[r²SCAN+rVV10] monoclinic Ga4Al3As7 (space group C2), neutral vacancy on the gallium sublattice (site 1 of 2), pure-element reservoirs, 56-atom supercell (remark: doubtful: it includes the strain energy of another functional's geometry): formation energy = 4.1 eV
[r²SCAN+D3(BJ)] triclinic InGaAl2B2Sb6 (space group P1): energy of mixing from GaAlBSb3 and InAlBSb3 in the Cm structure = 1.915 meV/atom